DFT results

* hexagonal Zr2Ir2SnAl (No. 187), on the lattice of Zr2Ir2GaAl: rMGGAC theoretical band gap 0.00 eV
* tetragonal Fe2AlSe2 (No. 139): PBEsol+DMFT theoretical band gap 0.00 eV
* PbBiTe3 (P-31m), on the lattice of GeBiTe3: DFT (LDA) theoretical band gap 0.00 eV
* rhombohedral Nb3Ru3Ga2 (No. 160), on the lattice of V3Ru3Ga2: hybrid DFT (HSE06) theoretical band gap 0.00 eV